Simulation summary

## Ta$_{2}$Al (space group #194)
PBEsol results
lowest optical phonon frequency at Γ (imaginary shown as negative): 24.52 cm⁻¹

## Ta2GaC (space group R-3m)
HSE06 results
near-Fermi-level density of states (DOS, window half-width ≈ 0.2 eV): 0.381 states/eV per atom
Fermi velocity averaged over the Fermi surface: 6.007 10⁵ m/s

## TiVGe$_{2}$Si$_{2}$ (space group #5)
LDA results
calculated energy band gap: 0.00 eV

## cubic perovskite BaSiO3 (space group Pm-3m)
mBJ results
electron effective mass: 0.28 m_0

## NiSi2 (space group Fm-3m)
PET-OMat-S (machine-learned potential) results
E$_{f}$: -0.35 eV atom⁻¹
experimental value: formation enthalpy -86.5 kJ/mol (298 K)

## Y$_{3}$Rh$_{2}$Ag (space group #123), ε$_{biax}$ = -1.5% in the (001) plane
PET-OMAD-S (machine-learned potential) results
lowest optical phonon frequency at Γ (imaginary shown as negative): 63.64 cm⁻¹

## FeMn$_{3}$B$_{2}$ (space group #42), ε$_{biax}$ = -1% in the (001) plane
LDA results
volume: 8.2 Å3/atom

## ScNiAl$_{2}$ (space group #63)
PBEsol results
E$_{f}$: -0.67 eV atom⁻¹